{"compound": "reaction WFCl4(g) + e⁻ → WCl4(g) + F⁻(g)", "method": "CCSD(T)//ωB97X-D3(BJ)", "remark": "not checked against measurements", "thermochemical threshold E_th(0 K) [eV]": 0.95}